Computed values

## Mn2GeO4 (space group Pbam), (111) surface
r2SCAN+U results
IP: 4.76 eV

## monoclinic ScSbO₄ (space group P2₁/c), (0 1 1) slab
r²SCAN results
IP: 7.77 eV

## orthorhombic CuB₆Se₂ (space group Aea2), (0 1 0) slab
r²SCAN results
IP: 4.42 eV

## hexagonal In₃O₃(BO₃) (space group P6₃/m), (101̄0) slab
r²SCAN results
IP: 6.77 eV

## beta-B₂O₃, (0 1 0) slab
r²SCAN results
IP: 8.27 eV

## monoclinic In₂Ga₃O₇ (space group P2₁/m), (0 0 1) slab
r²SCAN results
IP: 4.88 eV

## hexagonal KLiBa₂Ir₂O₉ (space group P6₃/mmc), (101̄0) slab
r²SCAN results
IP: 4.26 eV

## hexagonal BaCa₂PN (space group P6₃/mmc), (101̄0) slab
r²SCAN results
IP: 2.37 eV

## CsNaGd2S4 (space group R-3m), (01-18) surface
r2SCAN+rVV10 results
IP: 4.89 eV

## cubic Ga₄Si₃P₄N₁₂ (space group P4̄3n), (1 1 0) slab
r²SCAN results
IP: 5.59 eV

## orthorhombic NiAlBO₄ (space group Pnma), (0 1 0) slab
r2SCAN+U results
IP: 5.35 eV

## triclinic ZnZr₂WO₈ (space group P1̄), (1 1 0) slab
r²SCAN results
IP: 7.74 eV

## Al9Sb5Te6 (space group Pmm2), (010) surface
r2SCAN+rVV10 results
IP: 4.99 eV

## rhombohedral Al₂WN₄ (space group R3̄), (101̄0) slab
r²SCAN results
IP: 5.99 eV

## trigonal NaFeAlH₆ (space group P312), (0001) slab, spin-restricted
r2SCAN+rVV10 results
IP: 2.47 eV

## CaAgI3 (space group C2/m), (001) surface
r²SCAN results
IP: 6.66 eV